PtCaP [No. 187] was studied in DFT (r2SCAN), where its computed bandgap equals 0.00 eV. AlGaPSb [No. 156] was studied in vdW-DF3-opt2, where its formation energy per atom equals -0.28 eV/atom. Within r²SCAN+D3(BJ), PdSrO3 [No. 12] is found to have a direction-averaged optical dielectric constant of 5.473 and an orientationally averaged refractive index in the long-wavelength limit of 2.339. Within r²SCAN+rVV10, In4IrCoSr2 [No. 38] is found to have a density of states within about 0.2 eV of the Fermi energy of 0.645 states/eV per atom. aluminum monoxycarbide [No. 166] ((11-20)-plane biaxial strain: +3%, cell clamped out of plane) was studied in M06, where its computed bandgap equals 2.29 eV. Within hybrid DFT (HSE06), Sn2Si3Ge5 [R3m] (+0.75% shear strain between [0001] and [1-100]) is found to have a computed min. direct gap of 0.380 eV, a strain-induced change in total energy of 0.195 meV per atom and a shearing stress (τ) of 0.341 GPa. Within PET-OMAD-S (machine-learned potential), ScLaSi [No. 139] is found to have a mean atomic volume of 24.3 Å^3/atom. SnBiTlHgBr4 [No. 8] was studied in SG4 (remark: doubtful: it relaxed to a cell whose proportions differ from the given one's by over 8%), where its hole effective mass (harmonic mean over directions) equals 0.581 m0. CdPb3S2Se2 [No. 160] was studied in DFT (r2SCAN), where its computed min. direct gap equals 0.864 eV. Within DFT-PBEsol, Al5Ge [No. 65] is found to have a computed bandgap of 0.00 eV. LuScTi4Co6 [I4/mmm] (at 7.5 GPa) was studied in DFT-PBEsol, where its magnetic moment equals 0.03 μB/atom. MgCdZnSe3 [Cm] was studied in DFT (LDA), where its mean atomic volume equals 24.7 Å^3/atom. Within DFT (r2SCAN), Nb2HfC2N [No. 156] is found to have a density of states within about 0.2 eV of the Fermi energy of 0.298 states/eV per atom, an intraband plasma frequency ωp (isotropic average) of 5.778 eV, an intraband plasma energy for polarisation parallel to the basal plane of 6.364 eV, a c-axis Drude plasma frequency of 4.379 eV, a (ρλ)_avg over directions of 10.73 10⁻¹⁶ Ω m² and a basal-plane ρλ of 9.050 10⁻¹⁶ Ω m². trilayer nickelate La438 was studied in hybrid DFT (HSE06), where its density of states within about 0.4 eV of the Fermi energy equals 0.046 states/eV per atom, its spin polarisation near the Fermi level equals 96.22 % and its maximum atom-resolved spin moment equals 0.762 μB. TaVP2 [No. 44] (lattice fixed to that of VMoP2) was studied in DFT (r2SCAN) (remark: doubtful), where its dimensionless electron–phonon coupling λel-ph equals 0.059 and its electronic mean free path at room temperature equals 33.09 nm. B20 RuGe (uniaxial [111] strain of +2%, laterally clamped) was studied in DFT-PBEsol, where its strain-induced change in total energy equals 5.937 meV per atom and its uniaxial normal stress (compression negative) equals 6.673 GPa.